DFT results

| Crystal | Space group | Case | Method | Remark | Result |
|---|---|---|---|---|---|
| defect chalcopyrite HgAl<sub>2</sub>Se<sub>4</sub> | I-4 | - | HSE06 hybrid DFT | - | net magnetization 0.00 μB per atom |
| Ti<sub>2</sub>Ge<sub>2</sub>SbSe | P4/nmm | (001) surface | r2SCAN meta-GGA | - | vacuum work function 5.15 eV |
| Ba<sub>2</sub>ScIn<sub>3</sub>O<sub>8</sub> | P2<sub>1</sub>/c | - | r2SCAN+rVV10 | - | net magnetization 0.00 μB per atom |
| ThZrN2 | R-3m | (10-14) surface | PET-MAD | - | CH<sub>4</sub> dissociation TS energy from a machine-learning potential on structures it optimized 0.59 eV; MLIP molecular adsorption energy of CH<sub>4</sub> (MLIP-relaxed structures) -0.35 eV; E<sub>ads</sub>(dissociated CH<sub>4</sub>, adjacent fragments, MLIP//MLIP) 0.02 eV |
| SmNi4Sb | Cmmm | - | GGA-PBEsol | - | formation energy -0.43 eV per atom |
| ReSi | P213 | - | r2SCAN meta-GGA | - | net magnetization 0.00 μB per atom |
| Ra<sub>2</sub>FeNbO<sub>6</sub> | Fm-3m | - | r2SCAN meta-GGA | - | average volume per atom 13.9 A^3/atom |
| Cs<sub>3</sub>Cu<sub>5</sub>O<sub>4</sub> | C2/m | - | HSE06 hybrid DFT | - | theoretical minimum direct band gap 2.49 eV |
| Ho2RuPt | Immm | (010) surface | RPBE | - | RPBE-calculated nitrogen adsorption energy ΔE_N* -0.69 eV |
| ZrCu2Zn | Fm-3m | (111) surface | GGA-PBE | - | surface energy σ 1.77 J m⁻² |
| cubic Laves phase ZrIr<sub>2</sub> | - | - | r2SCAN meta-GGA | - | formation energy -0.74 eV per atom |
| GaN: the GaN(10−10) surface with 2 Cl and 1 H added, structure cf9947 | - | - | Our DFT code (PBEsol) | - | energy relative to the starting structure -0.54 eV |
| GeO<sub>2</sub>–SnO<sub>2</sub> alloy (45% SnO<sub>2</sub>) doped with Al to 10^20 cm⁻³ and grown at 1000 °C, anion share 0.3 and a hydrogen partial pressure of 10^−4 bar | - | - | VASP (PBEsol with hybrid band edges) | hydrogen from H2 or its compound with the anion, whichever gives it the lower chemical potential | acceptor ionization energy 0.632 eV |
| Rh<sub>6</sub>AsP<sub>2</sub> | I4/mmm | - | r2SCAN meta-GGA | - | theoretical bandgap energy 0.00 eV |
| Cs<sub>2</sub>Pt<sub>3</sub>Ge<sub>2</sub>Si<sub>2</sub> | I222 | (001) surface | r2SCAN+rVV10 | - | surface energy σ 0.48 J m⁻² |
| β-zirconium nitride bromide | - | - | r2SCAN+D4 | - | calculated density 5.41 g cm⁻³; E<sub>compound</sub> − E<sub>competing</sub> phases -181 meV/atom |
| BaAu<sub>2</sub>Te<sub>2</sub> | P-3m1 | - | r2SCAN+rVV10 | - | average volume per atom 30.6 A^3/atom |
| RbNi<sub>3</sub>S<sub>3</sub> | Fmmm | - | GGA-PBE | - | net magnetization 0.00 μB per atom |
| La<sub>3</sub>Tl | Pm-3m | - | GGA-PBE | - | calculated density 7.86 g cm⁻³; E<sub>compound</sub> − E<sub>competing</sub> phases -6 meV/atom; cohesive energy (E<sub>coh</sub>) 3.92 eV per atom; electronic density of states at the Fermi level N(E<sub>F</sub>) 1.74 per eV per atom |
| Cs<sub>2</sub>Pt<sub>2</sub>Sn | Immm | - | GGA-PBE | - | formation energy -0.21 eV per atom |
| Ge_(1−x)Si_x (x = 10%) doped with 10^20.15 cm⁻³ Ga and grown at 600 °C | - | - | Our DFT code (r2SCAN) | - | log₁₀ of the valence-band hole concentration in cm⁻³ 20.15; acceptor ionization energy 0.0116 eV; decimal logarithm of the solubility in atoms per cubic centimetre 20.71; supersaturation in energy terms -0.357 eV |
| NaBaSb | P4/nmm | - | the study of doping limits (r2SCAN, against HSE06's band edges) | - | VBM-referenced Fermi energy at the hole-doping limit -0.67 eV; E<sub>CBM</sub> − E<sub>pin</sub> for n-type doping -0.72 eV |
| Al<sub>38</sub>Ga<sub>10</sub>N<sub>48</sub>:Sn | - | - | HSE (32% exact exchange) with Kumagai-Oba charge correction | - | (+/−) transition level depth 0.790 eV; U_eff -0.212 eV; photoionisation energy 2.21 eV |
| LaPdBi | P4/nmm | - | r2SCAN meta-GGA | - | net magnetization 0.00 μB per atom |
| CaSn<sub>3</sub> | Pm-3m | compare: mixture | PBEsol against the same mixture | - | ΔE vs. competing-phase mixture (PBEsol) -78 meV/atom |
| Cs2AgInCl6 double perovskite | Fm-3m | - | HSE06 hybrid DFT | - | theoretical minimum direct band gap 2.37 eV |
| Sr<sub>3</sub>Pd<sub>2</sub>As<sub>2</sub> | C2/m | (001) surface | r2SCAN meta-GGA | - | vacuum work function 2.55 eV |
| CsCl-type LaCd | Pm-3m | (110) surface | GGA-PBE | - | vacuum work function 3.18 eV |
| rock-salt ZrN | Fm-3m | - | r2SCAN+rVV10 | - | net magnetization 0.00 μB per atom |
| TiN electrode on a bilayer dielectric of 2.4-nm-thick HfO<sub>2</sub> and 0.5-nm-thick SiO<sub>2</sub> with 2 carbon and 1 nitrogen atoms in the oxygen plane | - | - | GGA-PBE | - | interfacial work of separation 8.23 J m⁻² |
| LaPdCu<sub>4</sub> | Cmmm | - | r2SCAN meta-GGA | - | average volume per atom 15.9 A^3/atom |
| NaErSe<sub>2</sub> | R-3m | - | r2SCAN meta-GGA | - | average volume per atom 25.0 A^3/atom |